DFT results

| Crystal | Symmetry | System | Functional | Remark | Result |
|---|---|---|---|---|---|
| nickel subsulfide (Ni3S2) | R32 | (0001) surface plane, 4.7-Å-thick slab | GGA-PBEsol | - | workfunction 5.4 eV |
| RhIr3 | - | (111)-oriented slab, about 9 Å thick, with cobalt in place of the outermost rhodium | GGA-PBEsol | - | calculated bandgap energy 0.0 eV |
| (001)-oriented TaSc8 surface | I4/mmm | 4.5-Å-thick slab | HSE03 | doubtful: it includes the strain energy of another functional's geometry | surface formation energy 1.2 J/m2 |
| AgBa4P | P2/m | - | r²SCAN | - | volume 51 Å3/atom |
| SnZrS4 | Cm | 2D sheet, 1 layer thick | TM | doubtful: it includes the strain energy of another functional's geometry | heat of formation -1.0 eV/atom |
| AgPt2S4 | P2/m | - | HSE | - | calculated maximum gap around the Fermi energy 1.026 eV; calculated highest occupied to lowest unoccupied eigenvalue gap 1.026 eV |
| Fr2Te3 | Cc | Se substituting for Te (5-fold site), 1 in 18 | DD-RSH-CAM | - | calculated maximum gap around the Fermi energy 1.020 eV; calculated highest occupied to lowest unoccupied eigenvalue gap 1.020 eV |
| (10-10)-oriented CoNb surface | P63/mmc | 12.9-Å-thick slab | BEEF-vdW | - | workfunction 4.5 eV |